Formula & System & Functional & Remark & Result \\
\hline
GeSe (amorphous) & reaction Ge-Ge + HF → Ge-F + H-Ge of one molecule with one Ge-Ge bond, product, at a typical 2.5 Å Ge–Ge bond, attacked Ge bonded to 2 Se and 2 Ge, leaving Ge to 2 Se and 2 Ge at 92°, 99° and 144° to the bond & r2SCAN+rVV10 & a learned potential made the glass & Bader charge of the attacked Ge 1.05 e; Bader charge of the leaving Ge 0.88 e; Bader charge of the molecule's F -0.76 e; Bader charge of the transferred H -0.30 e \\
beta-Si3N4 & complex formed by silicon on the nitrogen site and an aluminum substitutional on silicon, N site type: 3 × Si at mean 1.73 Å, spin polarization 0 μB at q = +2 and 1 μB at q = +1 & HISS & it has rearranged away from the named sites; one charge is never the lowest (negative U); such values missed their lab check & relaxation energy (charge +2, from the geometry of charge +1) 1.85 eV; Huang Rhys factor (charge +2, from the geometry of charge +1) 43; effective phonon energy (charge +2, along the +2/+1 configuration coordinate) 40 meV; relaxation energy (charge +1, from the geometry of charge +2) 1.80 eV; Huang Rhys factor (charge +1, from the geometry of charge +2) 54; effective phonon energy (charge +1, along the +2/+1 configuration coordinate) 30 meV \\